Task: estimate the LDA result for B8 V3 W1 (P6/mmm) (remark: doubtful: it includes the strain energy of another functional's geometry).
Answer: energy of mixing from VB2 and WB2 in the P6/mmm structure -10.21 meV/atom